Simulation summary

Calculations on a neutral H interstitial in Mn2CuAs2O8 in P-1 (26-atom cell, from the pure elements) with DFT-LDA (remark: doubtful: it includes the strain energy of another functional's geometry) yield an E_f of -1.00 eV.
Calculations on a (110) slab of CrIrAl2 in Fm-3m, #225 (4.2 Å thick layer) with HSE06 hybrid DFT yield a near-Fermi-level density of states (DOS, window half-width ≈ 0.2 eV) of 0.470 states/eV per atom, a degree of spin polarisation around EF of -14.00 % and a maximum local spin moment of 3.893 μB.
Calculations on Ba6Sc3AlO12 in Amm2, #38 with r2SCAN meta-GGA yield a mean atomic volume of 16.3 Å³ per atom.
Calculations on Y8C3N in R-3m, #166 with r2SCAN meta-GGA yield a near-Fermi-level density of states (DOS, window half-width ≈ 0.4 eV) of 0.692 states/eV per atom.
Calculations on a 2D slab of SbSeCl in P63mc, #186 (layer number N = 1) with DFT-LDA yield an energy of cleavage of 0.19 J/m^2.
With SevenNet-0+D3(BJ) (machine-learned potential), we obtain for a neutral native Bi interstitial (Bi_{i}) in Mg2RhBiO6 in R3, #146 (40-atom supercell, elemental reference states) an E_f of -0.68 eV.
With r2SCAN meta-GGA, we obtain for the (001) surface of YbNi4As2 in P42/mnm (7.4 Å film) a work function of 4.25 eV.
With MACE-MPA-0 (machine-learned potential), we obtain for BaAl2Se2Te2 in Cccm, #66 a formation enthalpy of -1.10 eV atom⁻¹.
With HSE06 hybrid DFT, we obtain for a (11-20) slab of SrGa5 in P6/mmm, #191 (11.4 Å thick layer) a calculated electronic band gap of 0.00 eV.
With MACE-MPA-0 (machine-learned potential), we obtain for a Si substitutional on Ga (SiGa) in La2Au4GaGe3 in P-4m2, #115 (sublattice concentration 1/4) a ΔE_sub of 0.28 eV.
With sX-LDA, we obtain for HfZrIr6B in F-43m, #216 a calculated electronic band gap of 0.00 eV.
Calculations on a (110) slab of Ba2Sn3O8 in C2/m, #12 (17.1 Å thick layer) with GGA-PBEsol yield an electron affinity of 2.98 eV.
With r2SCAN meta-GGA, we obtain for a (10-11) slab of AlB2 in P6/mmm, #191 (6.1 Å thick layer) a mean nearest-neighbour distance of 1.884 angstrom, a slab thickness between the outermost nuclei of 4.457 angstrom and a shortest interatomic distance d_min of 1.701 angstrom.
Calculations on RbSnCl3 in P21/m, #11 with vdW-DF3-opt2 yield a calculated lowest direct band-gap energy E_dir of 3.115 eV.
Calculations on a (010) slab of Sn5Se6 in C2/m, #12 (18.4 Å thick layer) with GGA-PBEsol yield a near-Fermi-level density of states (DOS, window half-width ≈ 0.2 eV) of 0.262 states/eV per atom.
With r2SCAN+rVV10, we obtain for CoCuAl in P21/m, #11 a net magnetization of 0.57 Bohr magnetons per atom.
With r2SCAN+rVV10, we obtain for a 2D slab of GeI2 in R-3m, #166 (2 layers thick) a conduction-band effective mass of 0.23 m₀.
With GGA-PBEsol, we obtain for Ba2Pd6CuP in R-3m an elastic stiffness c33 of 133.6 GPa, an elastic stiffness c44 of 26.42 GPa, a Poisson's ratio νH in the Hill approximation of 0.366, a speed of sound (longitudinal, polycrystalline) of 4.068 km/s, a vt (polycrystal) of 1.869 km/s and a ΘD (elastic) of 231.1 K.
Calculations on W2Mo4RuIr in Pmmm, #47 with GGA-PBEsol yield a ΘD (elastic) of 397.4 K.
With HSE06 hybrid DFT, we obtain for the neutral Cd vacancy (VCd) in MgCdSTe in Pmm2, #25 (32-atom supercell, elemental reference states) an E_f of 2.94 eV.
Calculations on Ti2Pt6Cu3Ag in Cm with rVV10 yield a near-Fermi-level density of states (DOS, window half-width ≈ 0.4 eV) of 0.431 states/eV per atom.
With GGA-PBEsol, we obtain for a (110) slab of Cs2Ni3S4 in Fmmm, #69 (10.1 Å thick layer) a specific surface energy of 0.80 J/m^2.
With GGA-PBEsol, we obtain for a (010) slab of Ag3Cd2BiO6 in C2/m, #12 (15.2 Å thick layer) a near-Fermi-level density of states (DOS, window half-width ≈ 0.2 eV) of 0.224 states/eV per atom.
Calculations on an Ir substitutional on Mg (IrMg) in MgC2 in P42/mnm, #136 (sublattice concentration 1/16) with GGA-PBEsol yield a total spin magnetic moment of the cell of 1 μB.